Relaxed structures from a DFT study of W on Ni's site at the 1/2⟨110⟩ edge dislocation in Ni (Fm-3m)

They can include metastable forms and reference structures, such as a clean host or a free molecule. Learned potentials proposed many of the starting structures, and made any amorphous part.

The defect in the perfect supercell (Ni287W, net moment 180.3 μB), relaxed in RPBE with the first 48 atoms held:
288
Lattice="20.1097 0 0 10.0548 18.4719 0 0 0 8.7077" pbc="T T T"
Ni 5.027 6.157 0
Ni 7.541 6.157 0
Ni 10.055 6.157 0
Ni 12.569 6.157 0
Ni 8.798 2.052 0.726
Ni 16.339 8.21 0.726
Ni 18.853 8.21 0.726
Ni 21.367 8.21 0.726
Ni 18.853 14.367 0.726
Ni 7.541 4.105 1.451
Ni 10.055 4.105 1.451
Ni 17.596 10.262 1.451
Ni 20.11 10.262 1.451
Ni 8.798 0 2.177
Ni 6.284 6.157 2.177
Ni 8.798 6.157 2.177
Ni 11.312 6.157 2.177
Ni 18.853 12.315 2.177
Ni 15.082 8.21 2.903
Ni 17.596 8.21 2.903
Ni 20.11 8.21 2.903
Ni 22.623 8.21 2.903
Ni 8.798 4.105 3.628
Ni 18.853 10.262 3.628
Ni 5.027 6.157 4.354
Ni 7.541 6.157 4.354
Ni 10.055 6.157 4.354
Ni 12.569 6.157 4.354
Ni 8.798 2.052 5.08
Ni 16.339 8.21 5.08
Ni 18.853 8.21 5.08
Ni 21.367 8.21 5.08
Ni 18.853 14.367 5.08
Ni 7.541 4.105 5.805
Ni 10.055 4.105 5.805
Ni 17.596 10.262 5.805
Ni 20.11 10.262 5.805
Ni 8.798 0 6.531
Ni 6.284 6.157 6.531
Ni 8.798 6.157 6.531
Ni 11.312 6.157 6.531
Ni 18.853 12.315 6.531
Ni 15.082 8.21 7.257
Ni 17.596 8.21 7.257
Ni 20.11 8.21 7.257
Ni 22.623 8.21 7.257
Ni 8.798 4.105 7.982
Ni 18.853 10.262 7.982
Ni 0.01 0.017 0.002
Ni 2.523 0.005 0.001
Ni 5.032 0.001 0.002
Ni 7.543 0.001 0.001
Ni 10.053 0.001 0.001
Ni 12.563 0.002 0.002
Ni 15.073 0.005 0.001
Ni 17.585 0.018 0.002
Ni 15.082 6.16 -0.001
Ni 22.624 6.16 -0.001
Ni 7.54 12.305 0.003
Ni 10.056 12.305 0.003
Ni 12.569 12.313 0
Ni 15.083 12.314 -0.001
Ni 17.597 12.314 0
Ni 20.109 12.314 0
Ni 22.622 12.314 -0.001
Ni 25.137 12.313 -0.001
Ni 1.27 2.074 0.73
Ni 3.774 2.055 0.727
Ni 6.286 2.053 0.726
Ni 11.31 2.054 0.726
Ni 13.822 2.055 0.726
Ni 16.326 2.074 0.73
Ni 18.853 2.063 0.723
Ni 6.284 8.208 0.727
Ni 8.798 8.207 0.727
Ni 11.312 8.208 0.727
Ni 13.825 8.211 0.726
Ni 23.881 8.21 0.726
Ni 8.797 14.351 0.739
Ni 11.318 14.362 0.73
Ni 13.829 14.367 0.724
Ni 16.341 14.367 0.725
Ni 21.365 14.367 0.725
Ni 23.877 14.367 0.724
Ni 26.387 14.362 0.73
Ni 17.595 4.111 1.448
Ni 20.111 4.111 1.448
Ni 12.582 16.421 1.449
Ni 25.124 16.422 1.448
Ni 2.518 4.113 1.453
Ni 5.029 4.106 1.452
Ni 12.567 4.106 1.452
Ni 15.077 4.113 1.453
Ni 7.541 10.258 1.454
Ni 10.055 10.258 1.454
Ni 12.569 10.262 1.452
Ni 15.083 10.262 1.451
Ni 22.623 10.262 1.451
Ni 25.137 10.262 1.452
Ni 10.065 16.421 1.464
Ni 15.089 16.42 1.452
Ni 17.598 16.419 1.452
Ni 20.108 16.42 1.452
Ni 22.616 16.42 1.451
Ni 27.64 16.421 1.464
Ni 1.265 0.005 2.177
Ni 3.775 0.001 2.178
Ni 6.287 0.001 2.178
Ni 11.309 0.001 2.178
Ni 13.82 0.002 2.178
Ni 16.33 0.005 2.177
Ni 18.852 0.007 2.177
Ni 3.771 6.158 2.177
Ni 13.825 6.158 2.177
Ni 16.339 6.16 2.177
Ni 18.853 6.16 2.176
Ni 21.367 6.16 2.177
Ni 8.798 12.295 2.194
Ni 11.311 12.314 2.179
Ni 13.826 12.314 2.176
Ni 16.34 12.314 2.176
Ni 21.366 12.314 2.176
Ni 23.88 12.314 2.176
Ni 26.395 12.314 2.179
Ni 2.517 2.055 2.904
Ni 5.029 2.053 2.904
Ni 7.542 2.053 2.903
Ni 10.054 2.053 2.903
Ni 12.567 2.054 2.904
Ni 15.079 2.055 2.903
Ni 17.594 2.056 2.896
Ni 20.111 2.056 2.896
Ni 5.027 8.21 2.903
Ni 7.54 8.207 2.904
Ni 10.055 8.207 2.904
Ni 12.568 8.21 2.903
Ni 10.057 14.365 2.912
Ni 12.572 14.367 2.902
Ni 15.085 14.366 2.901
Ni 17.597 14.367 2.902
Ni 20.109 14.367 2.902
Ni 22.621 14.367 2.901
Ni 25.134 14.367 2.901
Ni 27.648 14.365 2.912
Ni 3.772 4.106 3.629
Ni 6.285 4.105 3.629
Ni 11.311 4.105 3.629
Ni 13.824 4.106 3.629
Ni 16.339 4.106 3.626
Ni 18.853 4.113 3.621
Ni 21.367 4.106 3.627
Ni 6.284 10.261 3.63
Ni 8.798 10.254 3.635
Ni 11.312 10.261 3.63
Ni 13.827 10.261 3.627
Ni 16.34 10.262 3.628
Ni 21.366 10.262 3.628
Ni 23.879 10.261 3.627
Ni 11.338 16.419 3.628
Ni 13.834 16.419 3.628
Ni 16.343 16.419 3.628
Ni 18.853 16.419 3.628
Ni 21.363 16.419 3.628
Ni 23.872 16.42 3.628
Ni 26.368 16.42 3.628
Ni 28.908 16.419 3.628
Ni 0.003 0.002 4.344
Ni 17.593 0.003 4.344
Ni 2.517 0 4.355
Ni 5.03 0 4.355
Ni 7.542 0 4.354
Ni 10.054 0 4.354
Ni 12.566 0.001 4.355
Ni 15.079 0 4.354
Ni 15.082 6.157 4.354
Ni 17.596 6.16 4.353
Ni 20.11 6.16 4.353
Ni 22.623 6.157 4.354
Ni 7.539 12.311 4.36
Ni 10.057 12.311 4.36
Ni 12.572 12.312 4.353
Ni 15.084 12.313 4.353
Ni 17.597 12.314 4.354
Ni 20.109 12.314 4.353
Ni 22.622 12.314 4.353
Ni 25.134 12.312 4.353
Ni 1.256 2.053 5.077
Ni 3.771 2.053 5.081
Ni 6.285 2.053 5.08
Ni 11.311 2.053 5.08
Ni 13.825 2.053 5.08
Ni 16.34 2.054 5.077
Ni 18.853 2.072 5.062
Ni 6.284 8.207 5.08
Ni 8.798 8.207 5.081
Ni 11.312 8.207 5.08
Ni 13.826 8.209 5.08
Ni 23.88 8.209 5.08
Ni 8.798 14.36 5.079
Ni 11.32 14.362 5.079
Ni 13.831 14.365 5.078
Ni 16.341 14.366 5.078
Ni 21.364 14.366 5.078
Ni 23.875 14.366 5.078
Ni 26.386 14.362 5.079
Ni 2.514 4.105 5.804
Ni 5.028 4.105 5.806
Ni 12.568 4.105 5.806
Ni 15.082 4.105 5.804
Ni 17.595 4.109 5.802
Ni 20.11 4.109 5.802
Ni 7.54 10.256 5.808
Ni 10.056 10.256 5.808
Ni 12.573 10.254 5.803
Ni 15.084 10.261 5.805
Ni 22.622 10.261 5.804
Ni 25.132 10.254 5.803
Ni 10.066 16.418 5.791
Ni 12.582 16.417 5.807
Ni 15.089 16.419 5.805
Ni 17.598 16.419 5.804
Ni 20.108 16.419 5.804
Ni 22.616 16.419 5.805
Ni 25.124 16.418 5.807
Ni 27.64 16.419 5.791
Ni 1.263 0.005 6.526
Ni 3.774 0 6.532
Ni 6.286 0 6.532
Ni 11.31 0 6.532
Ni 13.822 0 6.532
Ni 16.333 0.005 6.526
Ni 18.852 0.017 6.517
Ni 3.77 6.157 6.53
Ni 13.826 6.156 6.53
Ni 16.339 6.159 6.53
Ni 18.853 6.16 6.529
Ni 21.367 6.159 6.53
Ni 8.798 12.304 6.533
Ni 11.325 12.293 6.526
Ni 13.829 12.312 6.53
Ni 16.341 12.313 6.53
Ni 21.365 12.314 6.53
Ni 23.877 12.312 6.53
Ni 26.381 12.293 6.526
Ni 2.514 2.054 7.257
Ni 5.028 2.053 7.257
Ni 7.542 2.053 7.257
Ni 10.054 2.053 7.257
Ni 12.568 2.053 7.257
Ni 15.082 2.054 7.256
Ni 17.595 2.062 7.253
Ni 20.111 2.062 7.253
Ni 5.026 8.207 7.257
Ni 7.541 8.207 7.258
Ni 10.055 8.207 7.258
Ni 12.569 8.207 7.257
Ni 10.065 14.35 7.254
Ni 12.577 14.362 7.255
Ni 15.087 14.365 7.255
Ni 17.598 14.366 7.256
Ni 20.108 14.366 7.256
Ni 22.618 14.366 7.255
Ni 25.128 14.363 7.255
Ni 27.64 14.35 7.254
Ni 3.771 4.105 7.982
Ni 6.285 4.105 7.982
Ni 11.311 4.105 7.982
Ni 13.825 4.106 7.982
Ni 16.338 4.11 7.98
Ni 18.853 4.111 7.979
Ni 21.368 4.11 7.98
Ni 6.283 10.257 7.984
Ni 8.798 10.256 7.985
Ni 11.313 10.257 7.984
Ni 13.826 10.261 7.982
Ni 16.34 10.262 7.982
Ni 21.366 10.262 7.982
Ni 23.88 10.261 7.982
Ni 11.332 16.419 7.982
Ni 13.851 16.419 7.982
Ni 16.349 16.419 7.982
Ni 18.853 16.419 7.982
Ni 21.356 16.42 7.982
Ni 23.854 16.42 7.982
Ni 26.373 16.42 7.981
W 28.908 16.419 7.982
Ni 17.596 6.16 8.707
Ni 20.11 6.16 8.707
